Computed values

According to SevenNet-0 (machine-learned potential), tetragonal Tl2CdPbS4 in P42/mcm has a volume of 26 Å³/atom.